compound, symmetry, system, functional, remark, result
clean (111) surface of copper, -, "reaction Zr(NMe2)4 → C8H23N4Zr* + H* (by C-H scission; Zr(NMe2)4 = tetrakis(dimethylamido)zirconium) at a full inhibitor layer of butanethiol (bound by BuSH → C4H9S* + ½ H2; 6.1 per nm²), less one molecule per cell,, simulation cell cross-section 1.48 nm²", optB88-vdW//r2SCAN+rVV10, "not checked against measurements; a product has no bond to the surface, and might desorb", energy of the adsorbed products relative to the separated reactants 0.45 eV
isolated slab with 6 metal-atom layers built from bulk ferroelectric Pca21 HfO2 in the (001) orientation, -, "polar axis: c, positive face: 1 × (O → N) per cell, negative face: 1 × (O → F) per cell, cell area: 26 Å²", HSE06 on r2SCAN+rVV10 geometries, "not checked against measurements; rough, as the bare film leaves this phase", "energy change from the bare film (per pair of charges put on the faces, taking up HF and NH3 and giving off H2O, negative if favorable) 2.722 eV"
tungsten carbide WC, "P-6m2, no. 187", "freestanding 1.26-nm-thick (10-10)-oriented thin film, 10 atomic planes, top and bottom surfaces differ, upper one terminated by C", r²SCAN, "magnetic here, unlike the bulk, perhaps spuriously; functionals differ widely on its moments; another spin state competes", DOS at E_F 0.284 states/(eV atom)
low-density amorphous InGaZnO4 (5.53 g/cm³), -, "O atom (bonded to 2 In, 1 Ga and 1 Zn; 3.41 Å from the defect) at an O vacancy (charge 0; the missing O was bonded to 3 In and 1 Ga; nearest metals In at 1.7 Å, Ga at 1.8 Å, In at 2.4 Å, In at 2.6 Å and Zn at 3.3 Å)", r²SCAN, "such values missed their lab check; a learned potential made the glass; the sign means little, as η is near 1", ¹⁷O C_Q 1.51 MHz; EFG asymmetry parameter η 0.91
"TiSi(210) surface reaction CH3N* → CH3* + N* (Si-terminated slab, cell edges b < c < a)", -, -, r2SCAN+rVV10//rev-vdW-DF2, the same calculation in rev-vdW-DF2 missed its lab check, "E_TS − E_IS, with the adsorbed reactant as initial state 1.81 eV"
CH3N(CH3)CH2CN(CH3)CH3/Ni(111), -, -, r2SCAN+rVV10//rev-vdW-DF2, the same calculation in rev-vdW-DF2 missed its lab check, "ΔE_f (vs. CH4(g), NH3(g), H2(g)) 5.27 eV"
an O vacancy in amorphous In-Ga-Zn oxide (In:Ga:Zn = 3:2:1), -, "174-atom sample no. 1, Fermi level at the conduction band minimum, against ½O2", HISS, a learned potential made the glass; not checked against measurements, "E_form (q = +2, most stable site) 2.85 eV; E_form (q = 0, most stable site) 2.74 eV"
amorphous ternary oxide containing indium and gallium in a mole ratio of 1 to 1, -, "Ga atom (with a share of the trapped electrons; neighbours O at 1.92, 1.99, 2.06 and 2.16 Å; nearest metal Ga at 2.56 Å; 1.7 Å from the defect) at an O vacancy (charge 0; the missing O was bonded to 1 In and 2 Ga; nearest metals Ga at 1.7 Å, Ga at 1.7 Å, In at 2.5 Å, In at 2.9 Å and Ga at 3.2 Å)", r²SCAN, such values missed their lab check; a learned potential made the glass, ⁷¹Ga NMR quadrupolar coupling parameter C_Q -18.1 MHz; EFG asymmetry parameter η 0.50
amorphous InGaZnO_x (In/Ga/Zn molar ratio 5/1/6), -, "In atom (neighbours O at 2.14, 2.14, 2.15, 2.18, 2.20 and 2.36 Å; nearest metal Zn at 2.99 Å; 4.17 Å from the defect) at an O vacancy holding two H (charge +1; as two H on metals; the missing O was bonded to 2 In and 1 Ga; nearest metals Ga at 1.7 Å, In at 2.1 Å, Zn at 3.1 Å, In at 3.3 Å and Zn at 3.3 Å)", LAK on r2SCAN geometries, a learned potential made the glass; the structure isn't a minimum in HSE06; the isotropic part lacks core polarization; this form is never the stable one in HSE06, ¹¹⁵In Fermi contact hyperfine coupling -32.5 MHz; principal ¹¹⁵In hyperfine coupling constant of least magnitude -28.9 MHz; principal value of A(¹¹⁵In) with the second-largest magnitude -33.9 MHz; ¹¹⁵In hyperfine coupling tensor principal component (largest in magnitude) -34.7 MHz
"initially bare AlN(10-10), after adsorbing 3.2 HF per nm²", -, "removal of one surface atom as NH3(g), 0.93 nm² cell", rev-vdW-DF2//r2SCAN+rVV10, not checked against measurements; an upper bound, "energy required for removal at the least strongly held site found, any ligands being taken from the surface 5.96 eV"
gas-phase reaction AlCl2(NSi2H6) → AlCl2 + NSi2H6, -, NSi2H6: disilylamido, a collision-limit estimate on ωB97M(2)//PBE0-D3(BJ), not checked against measurements, upper limit of log10 k∞ (k∞ in s⁻¹) at 200 °C -32.5; upper limit of log10 k∞ (k∞ in s⁻¹) at 300 °C -23.4; upper limit of log10 k∞ (k∞ in s⁻¹) at 400 °C -17.1
CHCHCHCCH* → CHCHCH* + CHC* on Al-terminated RuAl(100), -, -, RPBE//rev-vdW-DF2, not checked against measurements, reaction energy at infinite separation of the adsorbed species 0.44 eV
an isolated pair of neutral B and F atoms, -, "lowest electronic state found, head-on collision, by centre-of-mass energy", scalar-relativistic ωB97M-V, not checked against measurements, turning-point distance for a collision energy of 1 eV 0.895 Å; turning-point distance for a collision energy of 3 eV 0.870 Å; turning-point distance for a collision energy of 10 eV 0.808 Å; turning-point distance for a collision energy of 30 eV 0.705 Å; turning-point distance for a collision energy of 100 eV 0.548 Å; turning-point distance for a collision energy of 300 eV 0.3759 Å
bare Mo(110), -, "reaction TaCl5 → TaCl4* + Cl* (dissociative adsorption), 1.12 nm² cell", rev-vdW-DF2//r2SCAN+rVV10, not checked against measurements; other bonds change too, product energy referenced to the separated reactants -4.91 eV
amorphous InGaZnO_x (In/Ga/Zn molar ratio 1/2/1), -, "O atom (of a hydroxyl; neighbours Zn at 2.02 Å (which has 5 O), Zn at 2.19 Å (4 O), In at 2.21 Å (5 O); H at 0.978 Å; 0.98 Å from the defect) at interstitial H (charge +1; as a hydroxyl; nearest metals Zn at 2.3 Å, Ga at 2.5 Å, In at 2.7 Å, Zn at 2.8 Å and Ga at 3.0 Å)", LAK with a full core hole on r2SCAN geometries, such values missed their lab check; a learned potential made the glass; includes a lasting rearrangement of the glass, "ΔE_onset (O K-edge XAS, relative to the same atom without the defect) 2.05 eV; ΔE_centroid (O K-edge XAS, relative to the same atom without the defect) 0.82 eV"
Ru(0001) whose terrace holds 6.0 Cl atoms per nm², -, "etch step *RuCl2 + *Cl → RuCl3(g) (the Ru is an adatom, and takes Cl from the terrace), 1.01 nm^2 surface supercell", RPBE//r2SCAN+rVV10, not checked against measurements, reaction energy to the adsorbed product in its lowest form found -0.50 eV
the reaction CoCl2* + SiH3* → CoCl* + SiH3Cl* on Si-terminated CoSi2(111), -, -, optB88-vdW//rev-vdW-DF2, this method puts whole depositions too far uphill, reaction energy at infinite separation of the adsorbed species 0.57 eV
Si(100)-(2×1):H with one H per dimer atom, -, "reaction RuCpEt(CO)2 → Ru(C5H5)Et(CO)* + CO (RuCpEt(CO)2 = dicarbonyl(cyclopentadienyl)(ethyl)ruthenium), 1.18 nm² supercell, gas pressure 10 Pa", transition-state theory on optB88-vdW//r2SCAN+rVV10, r2SCAN+rVV10 missed its lab check on sticking probabilities; a lower path may exist; with estimated vibrations, log10 of the rate constant from the adsorbed state in s⁻¹ at 250 °C -7.4
elementary step Al(C2H5)3I* + TiI3* → Al(C2H5)2I* + Ti(C2H5)I3* on the Al-terminated (110) surface of γ-TiAl, -, -, harmonic transition-state theory on RPBE//rev-vdW-DF2, "may include the slab's own magnetism; the program warned about an electronic state; only an estimate, as no saddle converged", "base-10 logarithm of the per-site forward rate constant in s⁻¹ at 200 °C and unit coverages 3.7; base-10 logarithm of the per-site forward rate constant in s⁻¹ at 300 °C and unit coverages 4.9; base-10 logarithm of the per-site forward rate constant in s⁻¹ at 400 °C and unit coverages 5.8; log10 of the reverse rate coefficient in s⁻¹ per surface site at 300 °C, for unit coverages of the reacting species 6.3"
native copper oxide modeled as Cu2O(100) with 5.6 bridging OH nm⁻², -, "reaction HfCpCl3 → Hf(C5H5)Cl2* + Cl* (with one of the surface's OH pulled off it and onto the Hf, so that the unit has no bond to the surface; HfCpCl3 = trichloro(cyclopentadienyl)hafnium), simulation cell cross-section 1.43 nm²", HSE06-D3(BJ)//r2SCAN+rVV10, "r2SCAN+rVV10 missed its lab check on barriers; an approximate top, which may be no true saddle", transition-state energy relative to the separated reactants -1.44 eV
amorphous Al2O3 film surface with an areal OH density of 7.2/nm², -, "methoxytrimethylsilane adsorbed, simulation cell cross-section 1.11 nm²", transition-state theory on r2SCAN+rVV10, not checked against measurements; one patch of a glass that a learned potential made; the slab has a lower form, Arrhenius E_des for intact molecular desorption at 250 °C 1.06 eV; log10 of the attempt frequency for molecular desorption in s⁻¹ at 250 °C 19.0; log10 of the rate coefficient for molecular desorption in s⁻¹ at 150 °C 6.4; log10 of the rate coefficient for molecular desorption in s⁻¹ at 250 °C 8.8; log10 of the rate coefficient for molecular desorption in s⁻¹ at 350 °C 10.4; log10 of the rate coefficient for molecular desorption in s⁻¹ at 450 °C 11.6
"transfer of the CH3C(O)CC(CH3)O ligand from adsorbed Ir(CH3C(O)CC(CH3)O) to the Ir(211) surface, giving Ir* and CH3C(O)CC(CH3)O*", -, -, harmonic transition-state theory on r2SCAN+rVV10//rev-vdW-DF2, "the same calculation in rev-vdW-DF2 missed its lab check on barriers; no saddle, and the path may rise further", "log10 of the forward rate constant in s⁻¹ at 200 °C 5.4; log10 of the forward rate constant in s⁻¹ at 300 °C 6.6; log10 of the forward rate constant in s⁻¹ at 400 °C 7.5; log10 of the reverse rate coefficient in s⁻¹ per surface site at 300 °C, for unit coverages of the reacting species 5.5"
pristine aluminum (111) substrate, -, "C atom (in C2H5Zn; bonded to 3 H and C) of reacted ZnEt2 (split into C2H5Zn (on Al) and C2H5 (on Al)), at a coverage of 0.91/nm²", RPBE ΔSCF on r2SCAN+rVV10 geometries, "not checked against measurements; other products may be lower; a charge-transfer final state, so the main line may lie higher", "ΔBE (C 1s, adsorbate-free surface WF added) vs. C bonded to 3 H and C in DEZn gas -1.75 eV"
β-Si3N4(0001) with surface densities of 6.0 nm⁻² for NH2 and 6.0 nm⁻² for NH, -, "band of the bend of NH bonded to two Si (mixed with the wag of NH2 bonded to Si; the lower in wavenumber of 2 such; one mode per cell) at the reacting site after the step N-H* + MoCl5 → N-MoCl4* + HCl, supercell cross-section 1.5 nm²", rev-vdW-DF2, "not checked against measurements; the product may have lower forms; less sure, as it couples to atoms that were held", out-of-plane IR intensity per cell 1.5 km/mol
molybdenum silicide Mo3Si, "Pm-3n, no. 223", "bound O–vacancy pair, with the vacancy on the Si site,, O coordinated to 4 Mo, one Mo atom shifted from its own site onto the Si sublattice, vacancy formation energy included, O referenced to O2 gas and removed Si to elemental Si", r²SCAN, not checked against measurements, energy of solution ΔE_sol (ZPE not included) 2.11 eV; heat of solution with zero-point correction 2.15 eV
aqueous [SbCl4(H2O)]⁻ ion, -, "distorted tetragonal pyramidal, singlet", ωB97M-V/SMD//B3LYP-D4 with no outer waters, -, IAO partial charge of Sb 1.24 e; average IAO charge per Cl ligand -0.58 e; net charge of the inner-sphere water molecule in the intrinsic atomic orbital basis 0.08 e; net atomic charge of the most positive H from IAO population analysis 0.422 e
Si2N2O, "Cmc21, no. 36", "Cu_Si defect, charge -1, spin 1, about C1 symmetry, nucleus: N with 2 Si at 1.67 Å and 1 Cu at 1.87 Å, 1.87 Å from the atom with the most spin", HSE, -, ¹⁴N A-tensor eigenvalue of smallest magnitude 3.69 MHz; principal component of A(¹⁴N) with the second-largest magnitude 3.89 MHz; A(¹⁴N) principal value (largest in magnitude) 17.8 MHz; core-polarization correction to the ¹⁴N Fermi-contact hyperfine coupling -4.58 MHz
gas-phase reaction In(acac)3 + HF → InF(acac)2 + Hacac, -, acac: acetylacetonato, PBE0-D3(BJ), not checked against measurements, "molar enthalpy of reaction, Δ_rH_m, at 298 K 31.7 kJ/mol; molar reaction entropy Δ_rS_m at 298 K and 1 bar 68 J/(mol K)"
gaseous Ru(dmbd)(CO), -, "name: carbonyl(2,3-dimethylbutadiene)ruthenium", ωB97M-V//ωB97X-D3(BJ), -, weight of Ru-centered 4d orbitals in the vertical-ionization hole orbital 92 %; r_rms of the orbital vacated on vertical ionisation 1.2 Å
4H-SiC, "P63mc, no. 186", "Y_C defect, 4H structure, yttrium relaxes away from the quasi-cubic carbon site, net charge +2, 1 electron unpaired", GGA-PBEsol, "from a small supercell, whose images affect the defect strongly", on-site IFC of Y (softest axis) 8.6 eV/Å²; intermediate principal on-site spring constant k_mid of yttrium 17.9 eV/Å²; Y self-force constant along the stiffest principal axis 36.8 eV/Å²
"methyl-terminated amorphous SiO2 with residual OH (2.8 Si-CH3 and 1.4 OH per nm²), a model of SiOCH", -, "reaction OH* + HexSH → C6H13S* + H2O (HexSH = hexanethiol), 1.45 nm² supercell, gas pressure 10 Pa", transition-state theory on HSE06-D3(BJ)//r2SCAN+rVV10, r2SCAN+rVV10 missed its lab check on sticking probabilities; one patch of a glass that a learned potential made; the slab may have a lower form, "log10 of the net rate per site in s⁻¹ at 150 °C, ignoring competing reactions -11.3; log10 of the net rate per site in s⁻¹ at 250 °C, ignoring competing reactions -9.5; log10 of the net rate per site in s⁻¹ at 350 °C, ignoring competing reactions -8.2; log10 of the net rate per site in s⁻¹ at 450 °C, ignoring competing reactions -7.3"
gaseous Pd(acac)⁻, -, "singlet, anion of: (acetylacetonato)palladium", r2SCAN-D4//ωB97X-D3(BJ), -, S–T gap E_triplet − E_singlet (without ZPVE) 0.13 eV